Calculations on a vacant O site near the interface of (001)-oriented monoclinic HfO$_2$ on amorphous SiO$_2$ (depth 1.5 Å into m-HfO$_2$ measured from interface 1, 3 Hf neighbours) with TASK (remark: one site in one model; a lower state of another sort isn't counted; the same calculation in HSE06 missed its lab check) yield a thermodynamic transition level ε(+2/+1) referenced to the valence band maximum of monoclinic HfO$_2$ of 3.09 eV.